Computed values

Calculations on AgScS₂ in P3̄m1 with GGA-PBEsol yield a bulk modulus of 85 GPa.

Calculations on Ba2LaNbO6 in C2/m (+2% uniaxial strain along [010]) with HSE yield a calculated band gap of 4.6 eV.

Calculations on C₂MgN₂S₂ in P2₁/c (on the lattice of C2HgN2S2) with HSE12s yield a calculated smallest direct gap of 4.346 eV.

With PET-OMat-S+D3(BJ) (machine-learned potential), we obtain for scandium oxysulphide in P3̄m1 an elastic constant C44 of 91.49 GPa, a Poisson's ratio (Hill average) of 0.276, a longitudinal speed of sound in a polycrystal of 7.966 km/s, a transverse speed of sound in a polycrystal of 4.431 km/s and an elastic Debye temperature of 618.3 K.

With SOGGA, we obtain for HfPtZn2 in Fm-3m a volume of 15 Å³/atom.

With HSE, we obtain for ScGe2InSe5 in P3m1 (on the lattice of ScGe2BiSe5) a density of states within about 0.2 eV of the Fermi level of 0.267 states/eV per atom.

Calculations on IrSrGe₃ in Fmm2 with TPSS yield a density of states within about 0.4 eV of the Fermi level of 0.364 states/eV per atom.

Calculations on AlAg₂BSe₄ in I4̄ with r²SCAN yield a volume of 22 Å³/atom.

Calculations on ReTiS₃Se in P3m1 with r2SCAN+D3(BJ) yield a formation energy of -0.9 eV/atom.

With GGA-PBEsol, we obtain for scheelite lutetium orthoniobate (+0.5% biaxial strain in the (001) plane) a volume of 12 Å³/atom.

With EAM (force field), we obtain for CoPd in P4/mmm a volume of 13 Å³/atom.

With LDA, we obtain for Bi₂AuK₄Rb in R3̄m a calculated band gap of 0.2 eV.